According to r2SCAN + transition-state theory, hydrogen interstitial (H_i) in a-In-Ga-Zn-O with In:Ga:Zn = 1:3:2 (168-atom sample no. 8) (remark: a learned potential made the glass; the activation energy is too high, to judge by measurements) has a log10 of the effective defect diffusivity in cm²/s at 100 °C, Fermi level at the conduction band minimum, including trapping at charge -1 of -17.0, a log10 of the effective defect diffusivity in cm²/s at 200 °C, Fermi level at the conduction band minimum, including trapping at charge -1 of -13.7, a log10 of the effective defect diffusivity in cm²/s at 300 °C, Fermi level at the conduction band minimum, including trapping at charge -1 of -11.6 and a log10 of the effective defect diffusivity in cm²/s at 400 °C, Fermi level at the conduction band minimum, including trapping at charge -1 of -10.1.
According to DD-PBE0 + transition-state theory with r2SCAN prefactors, interstitial H in amorphous In-Zn oxide (In:Zn = 5:1) (174-atom sample no. 3) (remark: a learned potential made the glass; the activation energy is too high, to judge by measurements; corrected for the glass's own relaxation) has a common logarithm of the defect's diffusion coefficient in cm² s⁻¹, charge state +1, 100 °C of -15.7, a common logarithm of the defect's diffusion coefficient in cm² s⁻¹, charge state +1, 200 °C of -12.7, a common logarithm of the defect's diffusion coefficient in cm² s⁻¹, charge state +1, 300 °C of -10.7 and a common logarithm of the defect's diffusion coefficient in cm² s⁻¹, charge state +1, 400 °C of -9.3.